crystal & symmetry & case & method & remark & ΔE_sub [eV] \\
\hline
Ti4TaAl2C3 & R3m & chlorine on the carbon site (ClC) (site 3 of 3), 1 in every 12 substituted & HSE06 & doubtful: it includes the strain energy of another functional's geometry & 1.99 \\
magnesium pyrosulfate & P-1 & vanadium on the sulfur site (4-fold site), 1 in every 8 substituted & PBEsol & - & -0.97 \\
Ruddlesden-Popper Sr3Fe2O7 & - & carbon on the oxygen site (CO) (site 1 of 3), 1 in every 28 substituted & PBEsol & - & 5.79 \\
PtSSe & - & iodine on the selenium site (ISe) in a sheet, 1 in every 12 substituted & r2SCAN+SOC & doubtful: it includes the strain energy of another functional's geometry & 1.30 \\